r2SCAN with a full core hole run on amorphous mixed oxide of indium, gallium and zinc in the atomic proportions 1:1:2, O atom (neighbours Ga at 1.80 Å (which has 4 O), Zn at 1.91 Å (4 O), Zn at 1.95 Å (4 O)), defect-free, quenched sample 4, 1 eV broadening, energy scale calibrated to ZnO's measured peak (remark: such values missed their lab check; a learned potential made the glass) finished: oxygen K-edge XAS onset (0.25 Mb cross-section threshold) = 532.28 eV, center of gravity of the O K-edge absorption from 528 to 548 eV = 538.59 eV, X-ray absorption peak energy Ep (O K edge, 1st of 2 peaks) = 534.5 eV, photon energy of O K-edge absorption peak 2 of 2 = 536.6 eV
r2SCAN+SOC + Boltzmann transport run on L12 ZrIr3 (#221) (remark: the same calculation in r2SCAN missed its lab check) finished: resistivity due to electron-phonon scattering at 295 K = 11.6 micro-ohm cm, resistivity due to electron-phonon scattering at 373 K = 14.9 micro-ohm cm, resistivity due to electron-phonon scattering at 673 K = 27.4 micro-ohm cm
LAK run on CsCl-type ScZn, r2SCAN structure finished: product of bulk resistivity and electron mean free path, ρ₀λ, for constant mean free path = 10.8 ×10⁻¹⁶ Ω m²
transition-state theory on optB88-vdW//r2SCAN+rVV10 run on Co(0001) (clean surface), reaction Ru(tmm)(CO)3 → C7H5O3Ru* + H* (by C-H scission; Ru(tmm)(CO)3 = tricarbonyl(trimethylenemethane)ruthenium) at a full inhibitor layer of ethanol (bound by EtOH → C2H5O* + ½ H2; 5.4 per nm²), 1.47 nm² cell, gas at 10 Pa (remark: not checked against measurements; an unconfirmed saddle; assumes that the H is carried off; the inhibitors move aside, over an unknown barrier; with estimated vibrations) finished: log10 of net reaction events per site per second at 150 °C, disregarding competing reactions = -14.4, log10 of net reaction events per site per second at 250 °C, disregarding competing reactions = -12.0, log10 of net reaction events per site per second at 350 °C, disregarding competing reactions = -10.3